{"formula": "C₁₆H₁₆N₂S₄", "sg": "P-1", "case": "pressurized to 2 GPa", "xc": "rVV10", "me* [m0]": 2.04}
{"formula": "LiCd₂GaS₄", "sg": "I-4", "xc": "DFT (PBEsol)", "me* [m0]": 0.20}
{"formula": "C₇H₃F₂As", "sg": "P2₁/m", "case": "pressurized to 4 GPa", "xc": "HSE12s", "me* [m0]": 1.79}
{"formula": "TeI₄", "sg": "I4₁/amd", "case": "under uniaxial strain of +1.5% in the [001] direction", "xc": "DFT-LDA", "me* [m0]": 1.18}
{"formula": "ZrGe2Si3N8", "sg": "Cc", "xc": "DFT (PBEsol)", "remark": "doubtful: two programs disagree under PBEsol", "me* [m0]": 0.44}
{"formula": "SrPdF₆", "sg": "R-3", "xc": "DFT-LDA", "me* [m0]": 3.00}
{"formula": "Mg4SSe2Te", "sg": "Aem2", "xc": "BLYP", "me* [m0]": 0.21}
{"formula": "Li₈ZrSnO₈", "sg": "Amm2", "xc": "hybrid DFT (HSE06)", "me* [m0]": 0.67}
{"formula": "Mg₂MnN₃", "sg": "P-1", "xc": "DFT (r2SCAN)", "remark": "doubtful", "me* [m0]": 3.83}
{"formula": "Si₄H₈N₂S₂", "sg": "C2/c", "xc": "r²SCAN+rVV10", "me* [m0]": 1.17}
{"formula": "Sr₂SiCN₄", "sg": "C2/m", "case": "(001) in-plane biaxial strain of -1.6%", "xc": "DFT (PBEsol)", "me* [m0]": 0.56}
{"formula": "C₁₆H₈F₆O₆S₂", "sg": "P-1", "case": "pressurized to 1.5 GPa", "xc": "DFT-LDA", "remark": "doubtful", "me* [m0]": 2.59}